{"compound": "tetragonal ordered Sr₀.₅Ca₀.₅S₃", "space_group": "P-4", "method": "PBEsol", "hole effective mass mh* harmonically averaged over directions [m0]": 1.179, "Voigt–Reuss–Hill shear modulus [GPa]": 29.53, "Young's modulus (Voigt–Reuss–Hill average) [GPa]": 73.57, "maximum zone-centre vibrational frequency of the computational cell [1/cm]": 449.4, "ΔH_mix relative to SrS₃ (P-421m) and CaS₃ (P-421m) [meV/atom]": 1.792, "Poisson's ratio (Hill)": 0.246}